GGA-PBE gives rhombohedral NaSbSSe(11-20) (R3m) (4.1 Å film) a calculated band gap of 1.86 eV.